1. Rb2NiO2 (space group I4/mmm): r2SCAN+U shear modulus 13 GPa, Young's modulus 34 GPa
2. BiGa2Se4 (space group P4/nnc): HSE06 calculated least direct gap 2.84 eV, calculated band gap with spin-orbit coupling 2.02 eV